Q: What does AM05 give for TiO (space group P-62m) (-1.5% biaxial strain in the (0001) plane) (remark: doubtful: the average over energy may be far from the value at the Fermi level itself, and can even change the other way)?
A: The electronic DOS in a window of about ±0.2 eV centered on the Fermi energy is 0.180 states/eV per atom.

Q: What does DFT (r2SCAN) give for Sc₂Ti₆AsP₃ (space group #38)?
A: The a is 5.204 angstrom, the lattice constant b is 5.204 angstrom, the lattice constant c is 14.16 angstrom, the crystallographic density Dx is 4.720 g/cc and the avg. NN distance rNN is 2.621 angstrom.

Q: What does PET-OMat-S (machine-learned potential) give for KAgCl₃ (space group #167)?
A: The E_f is -1.21 eV per atom.

Q: What does DFT (r2SCAN) give for In₇Te (space group #225) (remark: doubtful: the k-mesh, or the interpolation on it, may be too coarse)?
A: The electronic DOS in a window of about ±0.2 eV centered on the Fermi energy is 0.347 states/eV per atom.

Q: What does hybrid DFT (HSE06) give for CuAgAl₂Te₄ (space group #1)?
A: The a is 7.554 angstrom, the lattice constant b is 7.553 angstrom, the lattice constant c is 8.737 angstrom, the crystallographic density Dx is 5.205 g/cc, the avg. NN distance rNN is 2.600 angstrom and the shortest Al–neighbor distance in the first coordination shell is 2.519 angstrom.

Task: estimate the OFR2 result for gold(III) chloride (space group #14) (shear strain of +3% between the [001] and [010] directions).
Answer: strong-absorption edge at α = 10 × 10⁴ cm⁻¹ 1.692 eV, 589 nm reflectivity 27.79 %, RI at 589 nm 2.408, extinction coefficient κ (λ = 589 nm) 1.313, RI at 193 nm 1.792 and extinction coefficient κ (λ = 193 nm) 0.316

Task: estimate the EAM (force field) result for Fe₃CoPt₂ (space group #10) (under biaxial strain of -1.2% in the (010) plane).
Answer: elastic strain energy 2.835 meV/atom and mean in-plane stress (negative in compression) -3.051 GPa

Task: estimate the HSE06+D3(BJ) result for C2F6Hg2O6S2 (space group P-1).
Answer: calculated band-gap energy 5.02 eV

Task: estimate the r2SCAN+D3(BJ) result for hexaiodobenzene (space group #14).
Answer: directional harmonic mean hole mass ⟨1/mh*⟩⁻¹ 1.589 m0

Q: What does MACE-MPA-0 (machine-learned potential) give for Al2VCr2N5 (space group R3m)?
A: The lowest q = 0 optical phonon frequency ν_opt (minus sign if imaginary) is 97.30 cm-1.

Task: estimate the DFT (PBEsol) result for MgInSnSb (space group #99) (constrained to the MgInSnBi lattice).
Answer: avg. NN distance rNN 3.202 angstrom and average distance from the Sb site to its 12 nearest neighbors 3.331 angstrom

Task: estimate the r2SCAN+D3(BJ) result for KCl₂ (space group #225).
Answer: crystallographic density Dx 1.978 g/cc, avg. NN distance rNN 3.107 angstrom, a 7.175 angstrom and smallest separation between any potassium atom and another atom 3.107 angstrom